Computed values

Within GGA-PBEsol, chalcopyrite AlCuS₂ (uniaxial ε_[001] = +3%, ε⊥ = 0) is found to have an E_strain of 6.132 meV per atom and a uniaxial stress (tension positive) of 3.583 GPa.
Within PET-OMat-S (machine-learned potential), the Ti-Mo compound TiMo₇ in P4/mmm ((001) biaxial strain, ε = -1%) (remark: without LO-TO splitting) is found to have a highest-frequency Γ mode without LO–TO splitting of 288 cm⁻¹.